{"formula": "Ag2ClI", "sg": "Amm2", "xc": "rev-vdW-DF2", "volume per atom [A^3/atom]": 24.1}